Calculations on a-ZrO2 with a crystalline Mo3NbN4 metal gate, with 4.5 O/nm² at the interface with r2SCAN with HSE06 band edges (remark: a learned potential made the glass; doubtful) yield a p-type barrier height of 3.31 eV.